According to HISS, a Ta dopant on a Hf site next to H in an interstitial position (Ta_{Hf}–H_{i}) in monoclinic hafnium(IV) oxide (spin magnetic moments of 1 and 0 μB in charge states +1 and 0, respectively, metastable in charge state +1) (remark: one charge is never the lowest (negative U); a lower electronic state was found; such values missed their lab check) has a relaxation energy (charge +1, from the geometry of charge 0) of 2.56 eV and a relaxation energy (charge 0, from the geometry of charge +1) of 3.40 eV.

At the HSE06 ΔSCF on r²SCAN+rVV10 geometries level, a surface Si atom (bonded to 3 O, and to N of the adsorbate; 1.4 Å below the adsorbate-free surface's top heavy atom) beside reacted Mo(NMe2)4 (inserted into a surface Si-O bond) on amorphous SiO2 with a surface fluorine density of 4.1 nm⁻² (at a coverage of 0.69/nm²) (remark: its lab check passed, but had no case like this; one small patch, and a learned potential made the glass; the surface is metastable, as it has a lower form; other products may be lower) shows a core-level Si 2p3/2 binding energy (from the vacuum level of the adsorbate-free surface, calibrated to one measured line) of 109.17 eV and a core-level Si 2p3/2 binding-energy shift (relative to the substrate's own line) of -0.40 eV.

At the CCSD(T)//ωB97X-D3(BJ) level, the gas-phase dissociative ionization e⁻ + TeMe(OtBu) → TeMe⁺ + OtBu + 2 e⁻ (remark: not checked against measurements) shows a thermochemical threshold energy at 0 K of 10.63 eV.

According to r²SCAN, an O atom (neighbours Zn at 1.85 Å (which has 3 O), Zn at 2.01 Å (4 O), Zn at 2.07 Å (4 O), In at 2.09 Å (5 O); 3.67 Å from the defect) at an O vacancy (charge +2; the missing O was bonded to 1 In and 2 Zn; nearest metals Zn at 2.0 Å, In at 2.1 Å, Zn at 2.4 Å, Zn at 3.4 Å and Zn at 3.4 Å) in amorphous In-Zn oxide (In:Zn = 1:1) (remark: such values missed their lab check; a learned potential made the glass; includes a lasting rearrangement of the glass; the sign means little, as η is near 1) has a quadrupole coupling C_Q of ¹⁷O of 2.82 MHz and a field-gradient asymmetry η of 1.

At the optB88-vdW//rev-vdW-DF2 level, the reaction CH3C* → CH3* + C* on Mo/Si-terminated tetragonal MoSi2(110) (remark: not checked against measurements) shows a reaction energy (each species adsorbed separately) of 0.86 eV.

At the RPBE on r²SCAN geometries level, a Zn dopant on a Mo site (Zn_{Mo}) in trimolybdenum silicide (Mo3Si) (Pm-3n, #223) (chemical-potential range limited by precipitation of the pure elements or by vacancies forming spontaneously, without other compounds as competing phases) (remark: not checked against measurements) shows a solution energy (Mo-rich, Zn from bulk Zn) of 1.87 eV and a solution energy (Si-rich, Zn from bulk Zn) of 1.46 eV.

According to r²SCAN on r²SCAN+rVV10 geometries, a surface O atom (bonded to 2 La, and to Zr of the adsorbate; 0.2 Å below the adsorbate-free surface's top heavy atom) beside the adsorbed product of the step O-H* + Zr(NEtMe)4 → O-Zr(NEtMe)3* + HNEtMe on hydroxylated hexagonal La2O3(0001), with 10.0 OH per nm² (coverage 0.83 per nm²) (remark: one of several forms of this termination; the surface is metastable, as it has a lower form; the product may have lower forms) has a Bader charge of O (ground state) of -1.30 e.

According to r²SCAN, Pd at the Σ7 (0001) twist grain boundary in hcp Ru (Ru substitutional site, 3.2 Å off the boundary plane, 1 solute/1.33 nm²) (remark: this method missed its lab check) has a segregation energy from a substitutional site in bulk Ru (negative if bound) of 0.11 eV.

According to optB88-vdW//rev-vdW-DF2, the reaction HfCp2Cl2* + SiI3* → HfCp2Cl* + SiClI3* on Si-terminated HfSi(210) (axes b < c < a) (remark: this method puts whole depositions too far uphill; an adsorbate has partly split; a pose with a barely broken bond is lower) has a reaction energy (each species adsorbed separately) of 0.90 eV.

At the HSE06 ΔSCF on r²SCAN+rVV10 geometries level, a C atom (bonded to 3 H and Ga; one of 2 alike) of intact adsorbed GaMe3 on clean amorphous Al2O3 (at a coverage of 0.90/nm²) (remark: not checked against measurements; one small patch, and a learned potential made the glass; partly dissociated, with a bond stretched by over 18%; at best metastable, as a reacted form is lower) shows a core-level C 1s binding-energy shift (relative to C bonded to 3 H and Ga in gaseous GaMe3) of 0.12 eV.

According to PBEsol ΔSCF on r²SCAN+rVV10 geometries, a Cl atom (bonded to Mo) of intact adsorbed MoO2Cl2 on anatase TiO2(001) hydroxylated to 4.7 terminal OH groups/nm² (at a coverage of 0.78/nm²) (remark: its lab check passed, but had no case like this; the real surface's full reconstruction is left out) has a core-level Cl 2p3/2 binding energy (from the vacuum level of the adsorbate-free surface, calibrated to one measured line) of 204.92 eV.

According to r²SCAN+rVV10//rev-vdW-DF2, the reaction Co(iPr-dad)2* → Co(CH3CH(CH3)NCHCNCH(CH3)CH3)(iPr-dad)* + H* on Si-terminated CoSi2(111) precovered with 6.1 Co per nm² (1.49 nm² cell, iPr-dad: 1,4-diisopropyl-1,4-diazabutadiene) (remark: the same calculation in rev-vdW-DF2 missed its lab check on clean surfaces' barriers; may include the slab's own magnetism) has an activation barrier from the adsorbed reactant of 0.22 eV and an energy of the transition state relative to the gas-phase reactant of -3.03 eV.

At the HSE06 on r²SCAN geometries level, an O atom (bonded to 1 In, 2 Ga and 1 Zn; 2.65 Å from the defect) at an O vacancy holding one H (charge -1; as H on metal; the missing O was bonded to 2 In and 1 Zn; nearest metals In at 1.8 Å, In at 1.9 Å, Zn at 2.2 Å, Ga at 2.8 Å and Ga at 3.0 Å) in a-InGaZnO4 (remark: such values missed their lab check; a learned potential made the glass; the structure isn't a minimum in HSE06; it may ionize in a larger cell; metals trap two of the electrons, and in HSE06 such forms are almost never as stable as charge +1) shows a quadrupole coupling C_Q of ¹⁷O of -1.98 MHz.

According to GGA-PBEsol, an atomic Cl adsorbate on the (110)-oriented surface of ruthenium monoaluminide (RuAl) (Pm-3m, #221) (bulk-terminated stepped (5 4 -1) surface with steps along [1-11] and 10.9 Å wide terraces, Cl adsorbed at the terrace centre at one atom per 10.3 Å of step, bonded to 2 Ru and 1 Al of the terrace) has a height above the unrelaxed terrace (the lower of its 2 distinct values) of 1.85 Å, a height above the unrelaxed terrace (the higher of its 2 distinct values) of 1.88 Å, a shortest Cl-Ru distance (the lower of its 2 distinct values) of 2.41 Å and a shortest Cl-Ru distance (the higher of its 2 distinct values) of 2.42 Å.

According to RPBE ΔSCF on r²SCAN+rVV10 geometries, an O atom (in CO; bonded to C) of the adsorbed product of the step CCTBA → CO* + C11H10Co2O5* (CCTBA dissociates at its Co-C bond) on pristine TiN(100) (at a coverage of 0.86/nm²) (remark: its lab check passed, but had no case like this; the product may have lower forms) has a core-level O 1s binding energy (from the Fermi level, calibrated to one measured line) of 533.12 eV.

According to LAK on r²SCAN geometries, an O atom (bonded to 2 In and 2 Zn; 2.81 Å from the defect) at an O vacancy holding one H (charge -1; as H on metal; the missing O was bonded to 2 In and 2 Zn; nearest metals Zn at 1.8 Å, In at 1.9 Å, In at 1.9 Å, Zn at 2.5 Å and Zn at 3.1 Å) in amorphous phase of In-Ga-Zn-O with 5:1:6 cation stoichiometry (remark: such values missed their lab check; a learned potential made the glass; the structure isn't a minimum in HSE06; metals trap two of the electrons, and in HSE06 such forms are almost never as stable as charge +1) has a quadrupole coupling C_Q of ¹⁷O of 1.61 MHz.